The (01-12) face of strontium oxide (SrO) [R-3m, No. 166] was studied in r2SCAN, where its adsorption energy of the undissociated CH4 molecule with the r²SCAN meta-GGA equals -0.22 eV.
Within HSE06, MgCsSiTe3 [C2/m, No. 12] is found to have a calculated minimum vertical gap between the valence and conduction bands of 2.64 eV and a calculated band gap including spin-orbit coupling of 2.54 eV.
Cs2SiTe3 [C2/m, No. 12] was studied in r2SCAN, where its ρ_calc equals 4.06 g/cm3, its formation energy ΔE_cp relative to the most competing phases equals -7 meV per atom and its cohesive energy equals 3.00 eV per atom.
Within r2SCAN, magnesium titanium carbide (Mg2Ti2C) [P-3m1, No. 164] (face: (0 0 1)) is found to have an area-averaged γ of the equilibrium crystal shape (ECS) of 1.36 J/m^2, an area fraction of the dominant facet family in the Wulff shape of 33 %, an equilibrium morphology flatness of 1.51, a crystal elongation from the Wulff construction of 1, a sphericity (Wulff construction) of 0.88 and an E_form (5 nm NP) of -0.258 eV per atom.
Within r2SCAN, In5Al3(BO3)8 [R-3] is found to have a net magnetic moment μ of 0.00 μ_B/atom.
SrSnN2 [R-3m] was studied in r2SCAN+rVV10, where its ρ_calc equals 6.80 g/cm3, its formation energy ΔE_cp relative to the most competing phases equals 61 meV per atom and its cohesive energy equals 4.26 eV per atom.
Within r2SCAN+rVV10, Cs2Ge2Se5 [I-42m] is found to have a hole effective mass in the lightest direction of 0.91 m₀, a largest principal effective mass of holes of 1.31 m₀, an energy separation between the VBM and the opposite-spin valence band edge of 0.00 eV and a vertical energy spacing from the valence band edge to the next band below of 0.33 eV.
AlBePTe [R3m, No. 160] was studied in G0W0 with spin-orbit coupling, where its calculated band gap E_g equals 2.54 eV.
Within r2SCAN, the (1 1 0) face of beryllium tungsten oxide (BeWO4) [F-43m, No. 216] is found to have an ionization energy of 8.71 eV.
Within r2SCAN+rVV10, Ge34Sb5 [P-1, No. 2] is found to have a ρ_calc of 5.45 g/cm3, a formation energy ΔE_cp relative to the most competing phases of 70 meV per atom, a cohesive energy of 3.83 eV per atom and an electronic density of states at the Fermi level N(E_F) of 0.06 per eV per atom.
Cs3Ir6Ge5Si [Imm2] was studied in r2SCAN, where its net magnetic moment μ equals 0.00 μ_B/atom.
Rb2GeBr4 [P-1] was studied in r2SCAN, where its mean atomic volume equals 40.3 Å³/atom.
Within r2SCAN, PbInHf3B2N [R3m, No. 160] (remark: with spin-orbit coupling) is found to have a formation energy ΔE_cp relative to the most competing phases of 91 meV per atom.
YZrBi [I4/mmm] was studied in r2SCAN+rVV10, where its mean atomic volume equals 26.3 Å³/atom.
Fe3RuPd12 [P4/mmm] was studied in r2SCAN, where its modulus of elasticity in shear equals 73 GPa and its modulus of elasticity in tension equals 194 GPa.
BeB2C2 [P-42_1m, No. 113] was studied in r2SCAN, where its mean atomic volume equals 6.3 Å³/atom.
Within G0W0@r2SCAN (with r2SCAN's spin-orbit coupling added), gallium nitride (GaN) [P4/nmm, No. 129] is found to have a calculated direct bandgap E_g,dir (G0W0 with SOC) of 2.54 eV and a smallest vertical gap minus band gap by single-shot GW including spin-orbit effects of 0.30 eV.
Within r2SCAN+rVV10, tin arsenide (SnAs7) [R-3m, No. 166] is found to have an area-averaged γ of the equilibrium crystal shape (ECS) of 0.49 J/m^2, an area fraction of the dominant facet family in the Wulff shape of 32 %, an equilibrium morphology flatness of 1.87, a crystal elongation from the Wulff construction of 1, a sphericity (Wulff construction) of 0.86 and an E_form (5 nm NP) of 0.090 eV per atom.
Within rev-vdW-DF2, BaSn2As2 [R-3m] is found to have a net magnetic moment μ of 0.00 μ_B/atom.
Within r2SCAN, the (1 0 0) face of cobalt silicide (CoSi4) [I4/mmm, No. 139] (spin polarisation off) is found to have a surface energy γ of 1.29 J/m^2.
Within r2SCAN+rVV10, sodium silver palladium chloride (NaAgPdCl4) [Pcca, No. 54] is found to have a calculated minimum vertical gap between the valence and conduction bands of 1.45 eV.
Within r2SCAN+rVV10, palladium platinum tin sulfide (PdPt2Sn3S3) [Pca2_1, No. 29] is found to have a ρ_calc of 9.08 g/cm3, a formation energy ΔE_cp relative to the most competing phases of 2 meV per atom and a cohesive energy of 4.68 eV per atom.
Within r2SCAN+rVV10, Ta4Se9 [Cm] is found to have a ρ_calc of 7.04 g/cm3, a cohesive energy of 5.19 eV per atom and an electronic density of states at the Fermi level N(E_F) of 0.564 per eV per atom.
VSb2I2 [P-3m1, No. 164] was studied in r2SCAN+D3, where its net magnetic moment μ equals 0.00 μ_B/atom.